When Zn₂VO₉P₂ [I4cm, #108] is calculated with r2SCAN+U and HSE06, the highest polar longitudinal optical phonon frequency is 1292 cm⁻¹.